Computed values

Nd2BiN (P4/nmm) by r2SCAN+rVV10 -> permittivity at 633 nm (ε1) 12, permittivity at 633 nm (ε2) 8.8
K3LuAs2 (Ibam) by r2SCAN+rVV10 shifted to the HSE06 gap -> calculated onset above band gap 0.84 eV, onset of direct absorption at 10 per μm 2.65 eV, direct absorption at 589 nm 0.036 per μm, efficiency of an ideal solar cell 0.5 μm thick by direct absorption 9.8 %
C6H5NS4 (P21/c) by r2SCAN+rVV10 -> field gradient Vzz (N) -7.74 ×10²¹ V/m², field gradient's asymmetry (N) 0.10, quadrupole coupling size (N) 3.83 MHz, highest NQR line (N) 2.97 MHz
Ca2Ni7P4 (Pmn21) by r2SCAN -> elastic constant (C11) 232 GPa, elastic constant (C12) 100 GPa, elastic constant (C13) 93.6 GPa, elastic constant (C22) 241 GPa, elastic constant (C23) 80.9 GPa, elastic constant (C33) 234 GPa
LiURuO6 (P-31c) by r2SCAN -> nearest neighbours (Ru–O) 1.94 Å, nearest neighbours (Li–O) 2.08 Å, nearest neighbours (U–O) 2.09 Å
MgZr5Al3 (P63/mcm) by r2SCAN -> volume 20.2 Å³/atom
YSc4Se6 (Cmcm) by r2SCAN -> states at the Fermi level per eV per atom of its element (Y 4d) 0.19, states at the Fermi level per eV per atom of its element (Sc 3d) 0.88, states at the Fermi level per eV per atom of its element (Se 4p) 0.048
Ca2PdSn (Amm2) by r2SCAN -> reflectance (450 nm) 55 %, reflectance (550 nm) 52 %, reflectance (633 nm) 58 %, reflectance (650 nm) 59 %
Y2AuGa3 (Cm) by r2SCAN -> bulk modulus 89 GPa
TiIrAuZn (P4mm) by r2SCAN -> energy of formation -0.55 eV/atom
La2MgNi3Sb4 (P-4m2) by r2SCAN -> resistivity times mean free path along worst axis 39.5 ×10⁻¹⁶ Ω m²
V5CP2 (Pbam) by r2SCAN -> energy of formation -0.82 eV/atom